{"formula": "alpha-Ge", "case": "lithium–gallium defect pair (Liᵢ–Ga_Ge), at the measured lattice, charge 0, C3v symmetry, local vibrational mode: the 2nd highest of 2, 2-fold degenerate", "xc": "r2SCAN meta-GGA", "isotope shift of the harmonic wavenumber (⁶Li in place of ⁷Li at the defect's Li) [cm-1]": 23.9}
{"formula": "monoclinic HfO₂", "sg": "P2₁/c, No. 14", "case": "silicon–silicon defect pair (Si_Hf–Si_Hf), charge +1, C1 symmetry, local vibrational mode: the 2nd highest of 2, mainly a stretch of O-Si", "xc": "r2SCAN meta-GGA", "remark": "its lab check passed, but had no case like this", "isotope shift of the harmonic wavenumber (³⁰Si in place of ²⁸Si at both of the defect's Si) [cm-1]": -8.7, "isotope shift of the harmonic wavenumber (¹⁸O in place of ¹⁶O at an O 1.66 Å from the defect's Si) [cm-1]": -22.6}
{"formula": "B4 OZn", "case": "sodium–nitrogen defect pair (Na_Zn–N_O), charge +4, C1 symmetry, local vibrational mode: the 3rd highest of 5 found about its light atoms", "xc": "r2SCAN meta-GGA", "remark": "its lab check passed, but had no case like this; further local modes may be missing", "isotope shift of the harmonic wavenumber (¹⁵N in place of ¹⁴N at the defect's N) [cm-1]": -4.7}
{"formula": "4H-SiC", "sg": "P63mc", "case": "Be on Si's site, 4H polytype, charge -1, Cs symmetry, local vibrational mode: the 3rd highest of 3, mainly a stretch of C-Be, in a phonon gap", "xc": "r2SCAN meta-GGA", "remark": "its lab check passed, but had no case like this", "isotope shift of the harmonic wavenumber (¹³C in place of ¹²C at a C 1.83 Å from the defect's Be) [cm-1]": -15.2}
{"formula": "sphalerite SeZn", "case": "hydrogen–hydrogen defect pair (Hᵢ–Hᵢ), charge 0, D2d symmetry, local vibrational mode: the highest of 3, mainly a stretch of H-H", "xc": "r2SCAN meta-GGA", "isotope shift of the harmonic wavenumber (D in place of H at both of the defect's H) [cm-1]": -1241.9, "harmonic H/D wavenumber ratio (D in place of H at both of the defect's H)": 1.414}
{"formula": "hexagonal La₂O₃", "case": "hydrogen–silicon defect pair (Hᵢ–Si_La), charge +2, C1 but nearly Cs symmetry, local vibrational mode: the 5th highest of 7, mainly a stretch of O-Si", "xc": "r2SCAN meta-GGA", "remark": "its lab check passed, but had no case like this; may depend on the cell's size and k-points", "isotope shift of the harmonic wavenumber (³⁰Si in place of ²⁸Si at the defect's Si) [cm-1]": -4.3, "isotope shift of the harmonic wavenumber (¹⁸O in place of ¹⁶O at an O 1.67 Å from the defect's Si) [cm-1]": -29.5}
{"formula": "hafnium zirconium oxide (HfZrO₄)", "sg": "Pc, No. 7", "case": "silicon–gallium defect pair (Si_Hf–Ga_Hf), polar orthorhombic phase, Hf and Zr in alternate (001) planes, charge -1, C1 symmetry, local vibrational mode: the 2nd highest of 3, mainly a stretch of O-Si", "xc": "r2SCAN meta-GGA", "remark": "its lab check passed, but had no case like this", "isotope shift of the harmonic wavenumber (³⁰Si in place of ²⁸Si at the defect's Si) [cm-1]": -4.9, "isotope shift of the harmonic wavenumber (¹⁸O in place of ¹⁶O at an O 1.66 Å from the defect's Si) [cm-1]": -26.7}
{"formula": "ZB InP", "case": "phosphorus–nitrogen defect pair (P_In–N_P), charge 0, C3v symmetry, local vibrational mode: the 6th highest of 7 found about its light atoms, in a phonon gap", "xc": "r2SCAN meta-GGA", "remark": "its lab check passed, but had no case like this; further local modes may be missing", "isotope shift of the harmonic wavenumber (¹⁵N in place of ¹⁴N at the defect's N) [cm-1]": -2.2}
{"formula": "monoclinic O₂Zr", "sg": "P2₁/c, No. 14", "case": "yttrium–nitrogen defect pair (Y_Zr–N_O), charge +1, at a 3-fold site of O, C1 symmetry, local vibrational mode: the only one, mainly a stretch of O-N", "xc": "r2SCAN meta-GGA", "remark": "its lab check passed, but had no case like this", "isotope shift of the harmonic wavenumber (¹⁵N in place of ¹⁴N at the defect's N) [cm-1]": -17.9, "isotope shift of the harmonic wavenumber (¹⁸O in place of ¹⁶O at an O 1.39 Å from the defect's N) [cm-1]": -24.6}
{"formula": "β-Ga₂O₃", "case": "zinc–silicon defect pair (Zn_Ga–Si_Ga), charge 0, at a 4-fold site of Ga, C1 symmetry, local vibrational mode: the 2nd highest of 4, mainly a stretch of O-Si", "xc": "r2SCAN meta-GGA", "remark": "its lab check passed, but had no case like this", "isotope shift of the harmonic wavenumber (³⁰Si in place of ²⁸Si at the defect's Si) [cm-1]": -10.0, "isotope shift of the harmonic wavenumber (¹⁸O in place of ¹⁶O at an O 1.65 Å from the defect's Si) [cm-1]": -15.5}
{"formula": "molybdenite (MoS₂)", "sg": "P6₃/mmc, No. 194", "case": "hydrogen–vacancy defect pair (Hᵢ–V_S), 2H polytype, at the measured lattice, charge -1, C3v symmetry, local vibrational mode: the highest of 2", "xc": "r2SCAN meta-GGA", "isotope shift of the harmonic wavenumber (D in place of the defect's H) [cm-1]": -324.6, "harmonic H/D wavenumber ratio (D in place of the defect's H)": 1.409}
{"formula": "diamond cubic Si", "sg": "Fd-3m", "case": "B on Si's site next to interstitial Cr, charge 0, C3v symmetry, local vibrational mode: the only one found about its light atoms", "xc": "r2SCAN meta-GGA", "remark": "further local modes may be missing", "isotope shift of the harmonic wavenumber (¹⁰B in place of ¹¹B at the defect's B) [cm-1]": 29.0, "isotope shift of the harmonic wavenumber (³⁰Si in place of ²⁸Si at a Si 2.07 Å from the defect's B) [cm-1]": -2.3}
{"formula": "zinc-blende AlAs", "sg": "F-43m", "case": "Be on Al's site next to O on As's site, charge 0, C3v symmetry, local vibrational mode: the 2nd highest of 7, 2-fold degenerate", "xc": "r2SCAN meta-GGA", "isotope shift of the harmonic wavenumber (¹⁸O in place of ¹⁶O at the defect's O) [cm-1]": -19.0}
{"formula": "CuAu-type As₂GaIn", "case": "hydrogen–carbon defect pair (Hᵢ–C_As), In and Ga in alternate (001) planes (the real alloy is mostly random), charge 0, Cs symmetry, local vibrational mode: the highest of 6, mainly a stretch of C-H", "xc": "r2SCAN meta-GGA", "remark": "the structure may be metastable in r2SCAN", "isotope shift of the harmonic wavenumber (D in place of the defect's H) [cm-1]": -760.6, "harmonic H/D wavenumber ratio (D in place of the defect's H)": 1.363, "isotope shift of the harmonic wavenumber (¹³C in place of ¹²C at the defect's C) [cm-1]": -8.2}
{"formula": "zinc-blende SiGe", "sg": "F-43m", "case": "Sb on Si's site next to interstitial O, an ordered alloy, charge -1, Cs symmetry, local vibrational mode: the 7th highest of 8, in a phonon gap", "xc": "r2SCAN meta-GGA", "remark": "its lab check passed, but had no case like this", "isotope shift of the harmonic wavenumber (¹⁸O in place of ¹⁶O at the defect's O) [cm-1]": -4.9}